Computed values

r2SCAN+rVV10 gives the reaction P=O + H2O → P(OH)-OH of one molecule with one P=O bond in BPSG with an atomic ratio B:P:Si = 3:2:14 (modeled as Si28B6P4O75) (at one 1.46 Å bond picked for a low product, with the attacked P bonded to 4 O, and the double bond's O to 1 P, in the product) (remark: the glass is a bond-switching model; other bonds change too) a QTAIM charge of the attacked P center of 3.80 e, a Bader net atomic charge q(O) of the double-bond oxygen of -1.47 e, a Bader charge of the molecule-derived O of -1.46 e and a Bader charge of the transferred hydrogen of 0.66 e.
r2SCAN+rVV10 predicts that the reaction P=O + HF → P(F)-OH of one molecule with one P=O bond in P-doped silica glass (PSG, atomic P/Si = 1/8, Si32P4O74 supercell) (at one 1.45 Å bond picked for a low product, with the attacked P bonded to 4 O, and the double bond's O to 1 P, before the molecule comes) (remark: the glass is a bond-switching model) has a QTAIM charge of the attacked P center of 3.76 e and a Bader net atomic charge q(O) of the double-bond oxygen of -1.46 e.